DFT results

formula	space group	system	functional	remark	electron affinity [eV]
alpha-Cu3V2O8	-	(010) surface plane, O (out of VO2) termination above VO (out of VO2) and CuO, from the bulk band edges	r2SCAN	-	6.96
Mg(OH)F	Pnma	(101) surface plane, H termination above F, from the bulk band edges	HSE06	-	0.91
Sr2GeO4	Fddd	(111) surface plane, Sr termination above O, from the bulk band edges	HSE06	-	-0.68
BaV3O8	P-1	(102) surface plane, a half layer of O termination above O, from the bulk band edges	r2SCAN+U	-	5.11
LiBa2Cu3O6	Fmmm	(001) surface plane, 2 O termination above Li, from the bulk band edges	r2SCAN	The ionisation energy lies outside the usual range, so it may be wrong	4.74
tetragonal BaO2	-	(110) surface plane, BaO2 termination above BaO2, from the bulk band edges	r2SCAN	-	0.85
NH4V(NH3)O(PO4)	P2_1	(001) surface plane, H termination above H, N and H, from the bulk band edges	HSE06	-	0.62
MnSn5Se6	C2/m	(131) surface plane, Se termination above MnSn5Se4, from the bulk band edges	r2SCAN+rVV10	-	3.86
FeO	C2/m	(111) surface plane, FeO termination above FeO, from the bulk band edges	r2SCAN+U	-	2.50
SiTeS	P2_1/c	(100) surface plane, Te termination above S, from the bulk band edges	r2SCAN+rVV10	-	3.60
Ba3V2O8	R-3m	(0001) surface, ending in Ba over 3 O, from the bulk band edges	HSE06	-	0.05
MgZnPtO4	Imma	(101) surface, ending in half a plane of Mg over Zn, from the bulk band edges	r2SCAN	-	2.68
Sr3MnSn2O9	P-3m1	(01-11) surface plane, Sr3O3 termination above MnSn2O6, from the bulk band edges	r2SCAN+U	-	2.86
Zr2Ru3Sb2	R3m	(01-15) surface plane, Zr termination above Ru and Sb, from the bulk band edges	HSE06	-	2.16
Ba2CuGe2O7	P-421m	(201) surface, ending in O over O, O, O, Ge, Ge and Ba2O, from the bulk band edges	HSE06	-	3.65
murdochite-type Ni6MnO8	-	(100) surface plane, Ni2MnO4 termination above O, from the bulk band edges	HSE06	-	3.13
SrSc2S4	Pnma	(101) surface plane, S termination above ScS, from the bulk band edges	r2SCAN	-	4.34
AgHg2InS4	I-42m	(110) surface plane, a half layer of Hg2S2 termination above AgInS2, from the bulk band edges	HSE06	-	5.48
TlTmS2	R-3m	(0001) surface plane, a half layer of Tl termination above S, from the bulk band edges	HSE06	4f levels left out	2.23
Ag2In2SeS3	C2	(20-1) surface plane, Ag termination above S, from the bulk band edges	r2SCAN+rVV10	-	5.08
IrSiTe	P21/c	(001) surface, ending in Te over Si, from the bulk band edges	r2SCAN	-	4.13
Ga4Sb3As	P-43m	(110) surface plane, Ga2Sb2 termination above Ga2SbAs, from the bulk band edges	HSE06	-	4.41
Mg2ZnS3	Cc	(010) surface plane, MgZnS2 termination above Mg2S2, from the bulk band edges	r2SCAN	-	3.06
Ge(SeO3)2	P2_1/c	(010) surface plane, O termination above O, Se, O and Ge, from the bulk band edges	r2SCAN	-	4.82